DFT results

Nb3SiTe6 [Pnma] was studied in r²SCAN+rVV10, where its formation energy equals -0.56 eV/atom.

Within r2SCAN meta-GGA, Ag on an a-Al₂O₃ substrate (remark: a learned potential made the glass) is found to have a Φm,vac (separated metal slab) of 4.04 eV and an unrelaxed Wad of 0.517 J/m².